Crystal  Symmetry  Case  Method  Remark  Average electron effective mass [mₑ]
NbIrS  Pmn21  -  DFT (PBE)  -  0.62
ScLaMgO4  I4mm  on the lattice of MgLaLuO4  SCAN  -  0.65
ordered LiTa0.5Nb0.5O3  R3  at 4.5 GPa  DFT (PBEsol)  doubtful: the result may have an error that comes from the set-up or the analysis  1.32
ordered SrHf0.5Ti0.5O3  P4mm  -  DFT (PBE)  doubtful  0.70